Computed values

compound, system, method, remark, Hf-Cl bond length (min) [Å], longest Hf–Cl bond [Å], d_min(Hf_ads–O_surf) [Å], length of the longest bond from hafnium to surface oxygen [Å], height above the topmost non-hydrogen atom of the adsorbate-free surface [Å]
"OH-terminated α-Al2O3(1-102) with terminal and bridging OH densities of 4.1 and 4.1 nm⁻², respectively", "Hf atom (bonded to 4 Cl, and to 3 O of the surface) of intact adsorbed HfCl4, surface coverage 0.82 nm⁻²", r²SCAN+rVV10, a bond of the surface opens, 2.41, 2.61, 2.18, 2.21, 0.5